First-principles data

RPBE//rev-vdW-DF2 predicts that *CH$_{2}$CHCH + *O → *CHCHCH + *OH on Pt(111) (remark: not checked against measurements) has a reaction energy E$_{rxn}$, non-interacting separate adsorbates of 0.16 eV.
optB88-vdW//rev-vdW-DF2 gives the reaction Al(C2H5)(acac)* → Al(C2H5)* + acac* on Al/Cu-terminated θ-CuAl2(101) (acac: acetylacetonate) (remark: this method puts whole depositions too far uphill) a reaction energy E$_{rxn}$, non-interacting separate adsorbates of 0.90 eV.
rev-vdW-DF2 on r2SCAN+rVV10 geometries predicts that the reaction Si-O + H2S → Si-SH + H-O of one molecule with one Si-O bond in Si$_{22}$C$_{22}$O$_{33}$H$_{66}$ model of organosilicate glass (SiCOH) with a methyl-to-silicon ratio of 1 (mean of representative bonds, n = 3) (remark: the same calculation in r2SCAN+rVV10 missed its lab check on reaction energies; the glass is a bond-switching model) has an overall reaction energy from the free gas molecule and guest-free glass to the product (negative if downhill) of 0.85 eV.
r2SCAN+rVV10//rev-vdW-DF2 gives the reaction MoO2I* → MoOI* + O* on Mo(111) (remark: this method puts whole depositions too far uphill; a pose with a barely broken bond is lower) a reaction energy E$_{rxn}$, non-interacting separate adsorbates of 0.14 eV.
RPBE//rev-vdW-DF2 predicts that the reaction SiCl3I* → SiCl3* + I* on Si/Ti-terminated C54-TiSi2(131) (axes a < b < c) (remark: not checked against measurements; an adsorbate has partly split) has a reaction energy E$_{rxn}$, non-interacting separate adsorbates of -1.38 eV.
r2SCAN+rVV10//rev-vdW-DF2 predicts that the reaction Ru(Me-amd)2* + H* → Ru(Me-amd)* + HMe-amd* on Al/Ru-terminated RuAl(110) (HMe-amd: N,N'-dimethylacetamidine, Me-amd: N,N'-dimethylacetamidinate) (remark: this method puts whole depositions too far uphill; the slab's lower magnetic state isn't used) has a reaction energy E$_{rxn}$, non-interacting separate adsorbates of 1.01 eV.
r2SCAN on r2SCAN+rVV10 geometries predicts that the reaction Sn-O + H2 → Sn-H + H-O of one molecule with one Sn-O bond in SnO$_{2}$ in the amorphous state (single reaction site chosen for low E$_{TS}$ and low E$_{product}$, 1.93 Å bond, first shell of attacked Sn: 5 O, of leaving O: 2 Sn, θ(Sn–O–Sn) = 128°) (remark: the same calculation in r2SCAN+rVV10 missed its lab check on reaction energies; a learned potential made the glass; the search is unsure in glasses with a metal; reducing the cations instead may be far more favourable; the attacked bond doesn't fully break) has an overall reaction energy from the free gas molecule and guest-free glass to the product (negative if downhill) of -0.61 eV.
r2SCAN+rVV10//rev-vdW-DF2 gives SiHF$_{3}$* → SiHF$_{2}$* + F* on Rh(100) (remark: not checked against measurements) a reaction energy E$_{rxn}$, non-interacting separate adsorbates of 0.19 eV.